Computed values

tetragonal Y$_{4}$Cu$_{3}$Zn (space group No. 123)
functional: HISS
average DOS within approximately ±0.4 eV of the Fermi level: 0.515 states/eV per atom

monoclinic Zr$_{2}$NiSi$_{2}$ (010) surface (space group No. 12), 3.9 Å film
functional: r²SCAN
mean NN distance: 2.462 Å
film thickness (nucleus to nucleus): 2.347 Å
minimum interatomic distance: 2.324 Å

monoclinic Ta$_{2}$PtPd$_{4}$ (001) surface (space group No. 12), 12.6 Å film
functional: r²SCAN
average DOS within approximately ±0.2 eV of the Fermi level: 0.464 states/eV per atom

MgMnAu2 (space group P4/mmm), (110) surface, 11.3 Å film
functional: PBEsol
average DOS within approximately ±0.2 eV of the Fermi level: 0.454 states/eV per atom
spin polarization near the Fermi level: -34.46 %
largest atomic spin magnetic moment: 4.141 Bohr magnetons

Zr6MnPb2 (space group P-62m)
functional: PET-OMat-S (machine-learned potential)
bulk elastic modulus: 95 GPa

Ta3Ag2 (space group I4/mmm)
functional: r²SCAN
ΔH$_{f}$: 0.15 eV atom⁻¹

YHSe2 (space group P21/m), sheet, 1 layer
functional: vdW-DF2
ΔH$_{f}$: -1.25 eV atom⁻¹

hexagonal Sc$_{2}$HfZn$_{6}$ (space group No. 191), neutral scandium-on-zinc antisite defect, 27-atom cell, from the pure elements
functional: AM05
remark: doubtful: it includes the strain energy of another functional's geometry
E$_{f}$: 1.24 eV

La6CoZn2 (space group P-62m)
functional: r²SCAN
unit-cell parameter a: 8.787 Å
c: 3.815 Å

La2OS2 (space group Ibam), P substituting for O, 1 in 6
functional: HSE06
calculated widest band gap in the vicinity of the Fermi level: 1.127 eV
calculated E$_{gap}$ (HOMO-LUMO): 0.000 eV

trigonal CoCuSnBi (space group No. 156), neutral bismuth monovacancy, 36-atom cell
functional: r²SCAN+SOC
average DOS within approximately ±0.4 eV of the Fermi level: 0.645 states/eV per atom

monoclinic Pb$_{7}$S$_{4}$Se$_{3}$ (space group No. 8), neutral lead monovacancy (site 6 of 7), 42-atom cell
functional: HSE06
calculated widest band gap in the vicinity of the Fermi level: 0.840 eV
calculated E$_{gap}$ (HOMO-LUMO): 0.000 eV

Sn3PtTe8 (space group P-3m1)
functional: SG4
atomic volume: 28.0 Å³/atom

orthorhombic ZrIr$_{6}$Al$_{5}$ (space group No. 65)
functional: MACE-MPA-0 (machine-learned potential)
atomic volume: 14.5 Å³/atom

TaNb3P4 (space group Cm)
functional: RPA@r²SCAN
ΔH$_{f}$: -0.76 eV atom⁻¹

tetragonal FeGa$_{5}$ (space group No. 140), indium atom occupying a gallium lattice site (2-fold site), 1 in 20
functional: PBEsol
average DOS within approximately ±0.4 eV of the Fermi level: 0.618 states/eV per atom